formula, space group, system, functional, remark, result
TaMoSe4, Pm, -, optB86b-vdW, -, density of states within about 0.2 eV of the Fermi level 0.554 states/eV per atom
zircon (ZrSiO4), -, "silicon-site gallium, site fraction 1/6", PET-OMat-S (machine-learned potential), -, substitution energy 5.26 eV
Mg2Rh, P-62m, "Ag substituting for Mg (12-fold site), 1 in 18", HSE06, -, substitution energy 0.77 eV
NaPS3, P2_1/m, "sulfur-site arsenic (site 3 of 5), site fraction 1/24", r²SCAN, -, net spin moment of the cell 1 μB; largest spin moment on one atom 0.336 μB
Mg2Au9Ag, P4/mmm, "magnesium-site cadmium, site fraction 1/4", PBEsol, -, substitution energy 1.10 eV
Mo4S2Se5Te, Pm, "neutral Te-on-Mo antisite (next to 2 S, 3 Se and 1 Te), 24-atom cell, from the pure elements", r2SCAN+D3(BJ)+SOC, doubtful: it includes the strain energy of another functional's geometry, defect formation energy 5.57 eV
ZnIn2, Fm-3m, "indium-site thallium, site fraction 1/16", WC, doubtful, density of states within about 0.4 eV of the Fermi level 0.328 states/eV per atom
VZn3Pt5, Imm2, -, vdW-DF2, -, calculated band gap 0.00 eV
BaFeAl3, Pm-3m, "iron-site manganese, site fraction 1/7", PET-OMat-S (machine-learned potential), -, substitution energy 0.15 eV
Ru3Cu8, C2/m, "Ag substituting for Ru (next to 11 Cu and 1 Ru), 1 in 9", r2SCAN+SOC, doubtful: it includes the strain energy of another functional's geometry, substitution energy -0.30 eV
HfNiAuAl, P-3m1, "(10-10) surface plane, 7.3 Å thin film", HISS, -, density of states within about 0.2 eV of the Fermi level 0.481 states/eV per atom
Zr3GaO, Cmcm, "(100) surface, 6.9 Å film", HSE06, -, work function 3.02 eV